Simulation summary

| compound | symmetry | case | theory | remark | net spin moment [μB per atom] | measured |
|---|---|---|---|---|---|---|
| Sr$_2$OsRhO$_6$ | R$\bar{3}$, no. 148 | - | WC | - | 0.3 | - |
| Ca$_2$Ag$_2$CoO$_2$S$_2$ | I4/mmm, no. 139 | - | HSE06 | - | 0.3 | - |
| inverse trirutile WV$_2$O$_6$(001) | - | 4.3 Å thin film | r²SCAN | - | 0.4 | - |
| Ni2PtF8 | - | (001) film, about 8 Å thick (on the ordered crystal's own axes), with H for the outermost F | r²SCAN | - | 0.4 | - |
| Pd$_2$Ni | P$\bar{1}$, no. 2 | - | r²SCAN | - | 0.5 | - |
| L12 Fe$_3$Ni | Pm$\bar{3}$m, no. 221 | - | WC | - | 1.5 | - |
| CuAu-type NiPt | - | - | PBEsol | - | 0.5 | NiPt (disordered, Fm-3m): saturation moment per atom = 0.25 μB (disordered, vibrating sample magnetometer) |
| RuCoCu$_2$ | P4/mmm, no. 123 | - | HSE06 | - | 0.8 | - |
| MnCoGe(10$\bar{1}$0) | P6$_3$/mmc, no. 194 | 3.5 Å thin film | PBEsol+SOC | - | 1.4 | - |
| Er$_4$Co$_4$B$_3$C | Fmmm, no. 69 | - | PBEsol | - | 1.1 | - |
| MnFe$_2$Ni(11$\bar{2}$0) | R$\bar{3}$m, no. 166 | 4.9 Å thin film | HISS | - | 2.4 | - |
| K$_2$MnHgCl$_6$ | P$\bar{1}$, no. 2 | - | HISS | not the ground state | 0.5 | - |